Formula & Functional & Remark & Result \\
\hline
F-43m ZnS(100) on Cmcm Ta3N5(110) & r²SCAN+rVV10 & - & work of separation 1.03 J/m²; shortest distance across 1.97 Å; interface dipole 0.590 eV \\
I4/m Ti5Te4(110) grown on P4_2/mnm SnO2(101) & r²SCAN+rVV10 & this method failed a lab check: work of separation & work of separation 1.49 J/m² \\
P2_1/m HfS3(001) grown on P2_1/m ZrS3(001) & r²SCAN+rVV10 & - & work of separation 0.338 J/m²; shortest distance across 3.61 Å; interface dipole -0.00491 eV \\
Fm-3m Pt(100) on R-3 Mo3Te4(10-11), fit 2 & r²SCAN+rVV10 & - & work of separation 2.04 J/m²; shortest distance across 2.43 Å; contact potential 0.752 eV \\